According to r2SCAN on r2SCAN+rVV10 geometries, a C atom (bonded to 2 H and 2 C; one of 2 alike) of intact adsorbed BuNH2 on Si₃N₄ (amorphous, 4.3 NH₂ + 4.3 NH per nm²) (surface coverage 0.86 nm⁻²) (remark: one small patch, and a learned potential made the glass; the surface is metastable, as it has a lower form; a bond of the surface opens) has a net Bader charge of the carbon atom in the ground state of 0.03 e, a Bader charge of C with the core hole (hole charge included) of -1.07 e, an increase in the adsorbate's Bader electron population with the core hole (an overestimate of the charge transfer) of 0.09 and a peak-to-peak variation of the initial-state carbon 1s shift among like atoms of 0.11 eV. According to r2SCAN on r2SCAN+rVV10 geometries, a C atom (bonded to 3 H and S) of intact adsorbed MeSH on clean Ru(0001) (surface coverage 0.99 nm⁻²) (remark: at best metastable, as a reacted form is lower) has a net Bader charge of the carbon atom in the ground state of -0.10 e, a Bader charge of C with the core hole (hole charge included) of -1.12 e and an increase in the adsorbate's Bader electron population with the core hole (an overestimate of the charge transfer) of 0.67. At the r2SCAN on r2SCAN+rVV10 geometries level, a C atom (in C7H12HfN; bonded to H, 2 C and Hf; one of 5 alike) of the adsorbed product of the step O-Hf(C5H5)(NMe2)2* + H2 → O-HfH(C5H5)(NMe2)* + HNMe2 (earlier: HfCp(NMe2)3 binds at O-H and loses NMe2 as HNMe2) on (101) face of alpha-cristobalite SiO₂ carrying 4.9 hydroxyls per square nanometre as single silanols (surface coverage 0.61 nm⁻²) (remark: the product may have lower forms) shows a net Bader charge of the carbon atom in the ground state of -0.09 e, a Bader charge of C with the core hole (hole charge included) of -1.29 e, an increase in the adsorbate's Bader electron population with the core hole (an overestimate of the charge transfer) of 0.11 and a peak-to-peak variation of the initial-state carbon 1s shift among like atoms of 0.13 eV. At the r2SCAN on r2SCAN+rVV10 geometries level, a C atom (in C3H9Si; bonded to 3 H and Si; one of 3 alike) of the adsorbed product of the step SiMe3Cl → SiMe3* + Cl* on bare TiN(100) (coverage 0.86 per nm²) (remark: the product may have lower forms) shows a net Bader charge of the carbon atom in the ground state of -0.76 e, a Bader charge of C with the core hole (hole charge included) of -1.45 e, an increase in the adsorbate's Bader electron population with the core hole (an overestimate of the charge transfer) of 0.44 and a peak-to-peak variation of the initial-state carbon 1s shift among like atoms of 0.11 eV. According to r2SCAN on r2SCAN+rVV10 geometries, a C atom (bonded to 3 H and Si; C-Si 1.88 Å) of intact adsorbed SiMe2(NMe2)2 on bare α-Al₂O₃ (0001) substrate (surface coverage 0.73 nm⁻²) (remark: at best metastable, as a reacted form is lower) has a net Bader charge of the carbon atom in the ground state of -0.71 e, a Bader charge of C with the core hole (hole charge included) of -1.37 e and an increase in the adsorbate's Bader electron population with the core hole (an overestimate of the charge transfer) of 0.10. According to r²SCAN, the C(O)–Hᵢ center in monoclinic HfO₂ (P2₁/c, monoclinic) (charge +3, on the O site with 3 Hf at 2.04 to 2.14 Å, atom: C with 1 H at 1.08 Å, 2 O at 1.44 to 1.46 Å and 3 Hf at 2.35 to 2.71 Å, part of the defect) has a net Bader charge on C in the ground state of 0.47 e. According to r2SCAN on r2SCAN+rVV10 geometries, a C atom (in CH3; bonded to 3 H, and to 2 Mo of the surface) of reacted InMe3 (split into CH3In (on Mo) and 2 × CH3 (on Mo)) on Mo(110), with half a layer of O in threefold hollows (2×1) (coverage 0.89 per nm²) (remark: other products may be lower) has a net Bader charge of the carbon atom in the ground state of -0.44 e, a Bader charge of C with the core hole (hole charge included) of -1.26 e and an increase in the adsorbate's Bader electron population with the core hole (an overestimate of the charge transfer) of 0.66. According to r2SCAN on r2SCAN+rVV10 geometries, a C atom (bonded to O and Co, and to Si of the surface) of intact adsorbed CoCp(CO)2 on clean (010) face of orthorhombic NiSi (Pnma, shortest axis b) (surface coverage 0.89 nm⁻²) (remark: the thin slab distorts; the surface is metastable, as it has a lower form; partly dissociated, with a bond stretched by over 18%; a bond of the surface opens) has a net Bader charge of the carbon atom in the ground state of 0.45 e, a Bader charge of C with the core hole (hole charge included) of -0.15 e and an increase in the adsorbate's Bader electron population with the core hole (an overestimate of the charge transfer) of 0.97. At the r²SCAN level, the C(Si)–Oᵢ center in 4H-SiC (4H structure, charge state 0, at the silicon site coordinated by 4 C at 1.88 to 1.89 Å and the carbon site coordinated by 4 Si at 1.88 to 1.90 Å) shows a Q_C (Bader, single atom at r = 3.5 Å from the defect centre) of -2.73 e, a Q_C (Bader, single atom at r = 3.6 Å from the defect centre) of -2.76 e, a Q_C (Bader, single atom at r = 3.7 Å from the defect centre) of -2.69 e, a Q_C (Bader, single atom at r = 3.9 Å from the defect centre) of -2.70 e and a Q_Si (Bader, single atom at r = 4.1 Å from the defect centre) of 2.73 e. According to r2SCAN on r2SCAN+rVV10 geometries, a C atom (bonded to 3 H and C) of intact adsorbed HNEtMe on pristine p(2×2)-reconstructed Si(100) with buckled dimers (surface coverage 0.85 nm⁻²) has a net Bader charge of the carbon atom in the ground state of -0.02 e, a Bader charge of C with the core hole (hole charge included) of -1.12 e and an increase in the adsorbate's Bader electron population with the core hole (an overestimate of the charge transfer) of 0.16.